## monoclinic In<sub>4</sub>Se<sub>3</sub>S [Pm], two-dimensional crystal, 1 monolayer
r2SCAN+D3(BJ) results
remark: doubtful
ionization energy: 6.28 eV

## O1-NiO2 [P-3m1], Ta substituting for Ni, 1 in 9
HSE06+D3(BJ) results
remark: doubtful: a missing or small moment may come from starting with too little spin, or none
calculated gap between filled and empty levels: 0.000 eV

## monoclinic intermetallic ScZr<sub>2</sub>Au<sub>6</sub>(010) [C2/m], 7.7 Å slab
r2SCAN meta-GGA results
density of states within about 0.2 eV of the Fermi level: 0.511 states/eV per atom

## tetragonal intermetallic Ta<sub>4</sub>FeZn [P4/mcc], neutral missing iron atom, 24-atom supercell, elemental reference states
HSE06 hybrid DFT results
remark: doubtful: it includes the strain energy of another functional's geometry
formation energy: 1.27 eV

## orthorhombic BaCaCdPBi [Cmc2<sub>1</sub>]
HSE06 hybrid DFT results
calculated band gap: 0.86 eV

## tetragonal intermetallic Ti<sub>4</sub>Mo(100) [I4/m], 10.7 Å slab
MS1 results
remark: doubtful: it includes the strain energy of another functional's geometry
surface energy: 2.44 J/m²

## orthorhombic V<sub>8</sub>Au<sub>2</sub>AlSiB<sub>4</sub> [Imm2]
HSE06 hybrid DFT results
density of states within about 0.4 eV of the Fermi level: 0.325 states/eV per atom
energy of mixing from V4AuAlB2 and V4AuSiB2 in the P-6m2 structure: -3.135 meV/atom

## D022 NbPd3 [I4/mmm], Mg substituting for Pd (site 2 of 2), 1 in 27
DFT (PBEsol) results
substitution energy: 0.58 eV

## AlB2-type TaB<sub>2</sub>, cadmium-on-tantalum substitution, 1 out of 24
optB88-vdW results
remark: doubtful: it includes the strain energy of another functional's geometry
substitution energy: 4.32 eV

## hexagonal ReO<sub>3</sub> (rhenium oxide) [P6/mmm], (10-10)-oriented surface, 9.3 Å slab
r2SCAN meta-GGA results
surface energy: 1.13 J/m²

## cubic intermetallic Li<sub>2</sub>RhGa [F-43m], neutral rhodium on the gallium site, 32-atom supercell, elemental reference states
DFT-LDA results
remark: doubtful
formation energy: 1.83 eV

## NbSn<sub>3</sub>S<sub>8</sub> (niobium tin sulfide), two-dimensional crystal
vdW-DF-cx results
work function: 5.83 eV